| Crystal | System | Theory | Minimum adsorbate–surface C–Mo distance [angstrom] | Minimum adsorbate–surface H–Mo distance [angstrom] | Minimum adsorbate–surface O–Mo distance [angstrom] | d_max(C-H) within the adsorbate [angstrom] | C–C bond length in the adsorbate [angstrom] | C-O bond length of the adsorbed species [angstrom] |
|---|---|---|---|---|---|---|---|---|
| CH3CHOH adsorbed on Mo(110) precovered with 2.3 (Cp) per nm² | 1.75 nm² cell | rev-vdW-DF2 | 2.26 | 2.03 | 2.28 | 1.16 | 1.53 | 1.50 |